Calculated properties

Task: estimate the HSE06 hybrid DFT result for KMgZnBO$_{3}$Br$_{2}$ (R3).
Answer: E$_{f}$ -2.2 eV atom⁻¹

Task: estimate the DFT-LDA result for H2InI5 (P1) (remark: doubtful: it includes the strain energy of another functional's geometry).
Answer: E$_{f}$ -0.5 eV atom⁻¹